Simulation summary

Calculations on the reaction 1/2 N2(g) → N(surface) on clean Mo(100) surface after uptake of 10.1 N atoms/nm² (0.79 nm² supercell) with RPBE//r²SCAN+rVV10 (remark: r2SCAN+rVV10 missed its lab check; a rebuilt layer, which a real surface needn't reach; r2SCAN+rVV10's magnetism here may be an artefact) yield a coverage-averaged reaction energy, 0 → this coverage of -1.53 eV and a ΔE$_{r}$ averaged over the coverage interval starting at 7.6 nm⁻² and ending at this coverage of -1.26 eV.

With rev-vdW-DF2//r²SCAN+rVV10, we obtain for the reaction Cl(g) → Cl(surface) on Cl adsorbed on clean RuAl(110), coverage 1.0 nm⁻² (1.00 nm² supercell) (remark: r2SCAN+rVV10 missed its lab check; r2SCAN+rVV10's magnetism here may be an artefact) a coverage-averaged reaction energy, 0 → this coverage of -3.68 eV.

With r²SCAN+rVV10, we obtain for the reaction O(surface) + Br2(g) → 2 Br(surface) + 1/2 O2(g) on surface obtained from bare a-HfO$_{2}$ by exchanging 2.5 O per nm² for 2 Br apiece (1.20 nm² supercell) (remark: not checked against measurements; a rebuilt layer, which a real surface needn't reach; one patch of a glass that a learned potential made) a coverage-averaged reaction energy, 0 → this coverage of -0.61 eV.

Calculations on the reaction H(surface) + HF(g) → F(surface) + H2(g) on Si$_{0.5}$Ge$_{0.5}$(100)-(2×1) with one H per dimer atom, after F substitution of 3.3 H per nm² (1.23 nm² supercell) with RPA@PBEsol//r²SCAN+rVV10 (remark: r2SCAN+rVV10 missed its lab check on metals; one random arrangement of the alloy) yield a coverage-averaged reaction energy, 0 → this coverage of -0.96 eV.

Calculations on the reaction O(g) → O(surface) on clean Cu(111) surface after uptake of 13.7 O atoms/nm² (0.66 nm² supercell) with rev-vdW-DF2//r²SCAN+rVV10 (remark: r2SCAN+rVV10 missed its lab check; a rebuilt layer, which a real surface needn't reach) yield a coverage-averaged reaction energy, 0 → this coverage of -4.55 eV.

With r²SCAN+rVV10, we obtain for the reaction O(surface) + F2(g) → 2 F(surface) + 1/2 O2(g) on initially bare rutile TiO2(110), after replacing 5.2 O per nm² by 2 F each (1.15 nm² cell) (remark: not checked against measurements; sensitive to the slab's thickness) a coverage-averaged reaction energy, 0 → this coverage of -4.70 eV.

With rev-vdW-DF2//r²SCAN+rVV10, we obtain for the reaction OH(surface) + HF(g) → F(surface) + H2O(g) on 4H-SiC(0001), with one OH on each top Si atom, after replacing 6.1 OH per nm² by F (0.98 nm² cell) (remark: r2SCAN+rVV10 missed its lab check on metals; on the hexagonally stacked one of this polytype's two terraces; the starting surface has a lower form) a coverage-averaged reaction energy, 0 → this coverage of -0.20 eV and a ΔE$_{r}$ averaged over the coverage interval starting at 3.1 nm⁻² and ending at this coverage of -0.20 eV.

With RPBE//r²SCAN+rVV10, we obtain for the reaction O(surface) + 2 HCl(g) → 2 Cl(surface) + H2O(g) on ($\bar{1}$11) surface of monoclinic ZrO$_{2}$, bare at first, after ligand exchange of 3.0 O per nm² at a ratio of 2 Cl per O (1.33 nm² supercell) (remark: not checked against measurements) a coverage-averaged reaction energy, 0 → this coverage of -0.83 eV and a ΔE$_{r}$ averaged over the coverage interval starting at 1.5 nm⁻² and ending at this coverage of -0.40 eV.

Calculations on the reaction OH(surface) + HF(g) → F(surface) + H2O(g) on β-Si$_{3}$N$_{4}$(0001) terminated by 6.0 OH and 6.0 NH per nm², after substitution of 2.0 OH per nm² by F (1.50 nm² supercell) with RPBE//r²SCAN+rVV10 (remark: not checked against measurements; the starting surface has a lower form) yield a coverage-averaged reaction energy, 0 → this coverage of -0.48 eV and a ΔE$_{r}$ averaged over the coverage interval starting at 0.7 nm⁻² and ending at this coverage of -0.50 eV.

Calculations on the reaction HBr(g) → HBr(surface, split or whole) on initially clean MgO(100) with 5.7 adsorbed HBr molecules per nm² (1.41 nm² supercell) with rev-vdW-DF2//r²SCAN+rVV10 (remark: not checked against measurements; a rebuilt layer, which a real surface needn't reach) yield a coverage-averaged reaction energy, 0 → this coverage of -1.17 eV and a ΔE$_{r}$ averaged over the coverage interval starting at 2.8 nm⁻² and ending at this coverage of -1.11 eV.

With r²SCAN+rVV10, we obtain for the reaction 1/2 F2(g) → F(surface) on TiN(111), with a full layer of O in the places of the next N, after adsorbing 19.4 F per nm² (0.93 nm² supercell) (remark: not checked against measurements; a rebuilt layer, which a real surface needn't reach) a coverage-averaged reaction energy, 0 → this coverage of -3.61 eV and a ΔE$_{r}$ averaged over the coverage interval starting at 12.9 nm⁻² and ending at this coverage of -3.43 eV.

With rev-vdW-DF2//r²SCAN+rVV10, we obtain for the reaction H(surface) + 1/2 Br2(g) → Br(surface) + 1/2 H2(g) on Si(110), H-capped at every top Si atom, with Br in place of 2.4 H per nm² (1.25 nm² supercell) (remark: r2SCAN+rVV10 missed its lab check on metals) a coverage-averaged reaction energy, 0 → this coverage of -1.32 eV.

With r²SCAN+rVV10, we obtain for the reaction Br(g) → Br(surface) on initially bare Ru(0001), after adsorbing 1.3 Br per nm² (0.76 nm² cell) (remark: this method missed its lab check) a coverage-averaged reaction energy, 0 → this coverage of -3.92 eV.

Calculations on the reaction O(surface) + F2(g) → 2 F(surface) + 1/2 O2(g) on SiO$_{2}$(0001) (α-quartz, initially bare, Si-O-Si terminated) after O → 2 F substitution at 3.5 sites/nm² (1.44 nm² supercell) with rev-vdW-DF2//r²SCAN+rVV10 (remark: not checked against measurements; a rebuilt layer, which a real surface needn't reach) yield a coverage-averaged reaction energy, 0 → this coverage of -4.56 eV.

Calculations on the reaction HF(g) → HF(surface, split or whole) on hydroxylated bixbyite Y2O3(111), with 3.1 bridging OH per nm², after adsorbing 1.0 HF per nm² (1.94 nm² cell) with HSE06//r²SCAN+rVV10 (remark: not checked against measurements) yield a coverage-averaged reaction energy, 0 → this coverage of -2.11 eV and a ΔE$_{r}$ averaged over the coverage interval starting at 0.5 nm⁻² and ending at this coverage of -2.00 eV.

Calculations on the reaction H(g) → H(surface) on clean Ni(111) surface after uptake of 1.6 H atoms/nm² (0.62 nm² supercell) with r²SCAN+rVV10 (remark: this method missed its lab check) yield a coverage-averaged reaction energy, 0 → this coverage of -2.87 eV.

Calculations on the reaction HF(g) → HF(surface, split or whole) on initially bare AlN(10-10), after adsorbing 3.2 HF per nm² (0.93 nm² cell) with rev-vdW-DF2//r²SCAN+rVV10 (remark: not checked against measurements) yield a coverage-averaged reaction energy, 0 → this coverage of -3.50 eV and a ΔE$_{r}$ averaged over the coverage interval starting at 2.2 nm⁻² and ending at this coverage of -3.20 eV.

Calculations on the reaction H2O(g) → O(surface) + H2(g) on clean Al(111) surface after uptake of 3.6 O atoms/nm² (0.83 nm² supercell) with rev-vdW-DF2//r²SCAN+rVV10 (remark: r2SCAN+rVV10 missed its lab check) yield a coverage-averaged reaction energy, 0 → this coverage of -2.16 eV.

With r²SCAN+rVV10, we obtain for the reaction HBr(g) → HBr(surface, split or whole) on HBr-modified α-Al$_{2}$O$_{3}$(0001) (5.1 molecules/nm² adsorbed on the bare surface) (1.37 nm² supercell) (remark: not checked against measurements) a coverage-averaged reaction energy, 0 → this coverage of -2.11 eV and a ΔE$_{r}$ averaged over the coverage interval starting at 2.9 nm⁻² and ending at this coverage of -1.99 eV.

With HSE06//r²SCAN+rVV10, we obtain for the reaction OH(surface) + HBr(g) → Br(surface) + H2O(g) on hydroxylated wurtzite ZnO(0001), with 5.6 bridging OH per nm², after replacing 5.5 OH per nm² by Br (1.08 nm² cell) (remark: not checked against measurements; the polar slab has an unscreened field) a coverage-averaged reaction energy, 0 → this coverage of -1.13 eV and a ΔE$_{r}$ averaged over the coverage interval starting at 3.7 nm⁻² and ending at this coverage of -0.79 eV.

With RPBE//r²SCAN+rVV10, we obtain for the reaction HF(g) → F(surface) + 1/2 H2(g) on clean Ir(111) surface after uptake of 23.6 F atoms/nm² (0.76 nm² supercell) (remark: r2SCAN+rVV10 missed its lab check; a rebuilt layer, which a real surface needn't reach) a coverage-averaged reaction energy, 0 → this coverage of 0.86 eV.

With rev-vdW-DF2//r²SCAN+rVV10, we obtain for the reaction HF(g) → HF(surface, split or whole) on reorganized amorphous Ta$_{2}$O$_{5}$ surface with OH termination after HF adsorption to a coverage of 1.6 nm⁻² (1.27 nm² supercell) (remark: not checked against measurements; one patch of a glass that a learned potential made) a coverage-averaged reaction energy, 0 → this coverage of -1.32 eV and a ΔE$_{r}$ averaged over the coverage interval starting at 0.8 nm⁻² and ending at this coverage of -1.44 eV.

With RPBE//r²SCAN+rVV10, we obtain for the reaction S(surface) + H2O(g) → O(surface) + H2S(g) on monolayer MoS$_{2}$ with O_S substitutions at a density of 2.9 nm⁻² (1.40 nm² supercell) (remark: not checked against measurements) a coverage-averaged reaction energy, 0 → this coverage of 0.95 eV and a ΔE$_{r}$ averaged over the coverage interval starting at 0.7 nm⁻² and ending at this coverage of 0.97 eV.

With HSE06//r²SCAN+rVV10, we obtain for the reaction OH(surface) + HF(g) → F(surface) + H2O(g) on GaN(0001) with 75% of the surface Ga atoms terminated by OH and 25% by H$_{2}$O, after replacement of 2.9 OH/nm² with F (1.05 nm² supercell) (remark: not checked against measurements; the polar slab has an unscreened field; the starting surface has a lower form) a coverage-averaged reaction energy, 0 → this coverage of -0.37 eV and a ΔE$_{r}$ averaged over the coverage interval starting at 1.0 nm⁻² and ending at this coverage of -0.34 eV.